With DFT-PBE, we obtain for CsW3O9 (space group P6/mmm) a volume of 14 Å^3/atom.